Within r2SCAN, the orthorhombic potassium vanadium trioxide (120) surface (space group Pbcm) (O-terminated, with O and O beneath) is found to have a surface energy γ of 0.27 J/m2.
Within r2SCAN+rVV10 with HSE06 band edges, Cd vacancy in Cd2ZnSe3 (space group Imm2) is found to have an E(−/2−) - E_VBM of 0.87 eV and an E_CBM - E(−/2−) of 0.84 eV.